DFT results

GGA-PBEsol predicts that La2Ni8ZnGa (P-6m2, no. 187) has a mean atomic volume of 14.4 Å³ per atom. PET-OMat-S (machine-learned potential) predicts that Ta3WSi8 (C2, no. 5) (remark: doubtful) has a mean atomic volume of 14.8 Å³ per atom.